Calculated properties

Pt10PdAu (C2/m, #12) | EAM (force field) | volume: 15 Å³ per atom
Rb3KO2 (P-4m2, #115) | PBE0-1/3 | calculated E_g^dir: 4.161 eV
InAl2GaAs2Sb2 (Pm) | r2SCAN | average electron effective mass: 0.09 m_e
Pt5S3Se5Te2 (P3m1) | HSEsol | calculated bandgap: 0.0 eV
RbLuRuH6 (F-43m, #216) | PET-OMAD-S (machine-learned potential) (remark: without LO-TO splitting) | highest-frequency Γ mode without LO–TO splitting: 1805 1/cm
gadolinium oxychloride (P4/nmm, #129) | HSE06 | total magnetic moment per atom: 2.3 μ_B/atom
CuHf2Sb3 (P-4m2, #115) | r2SCAN | calculated bandgap: 0.0 eV
GaSBr (Pmn21) | r2SCAN+D4 | average electron effective mass: 0.36 m_e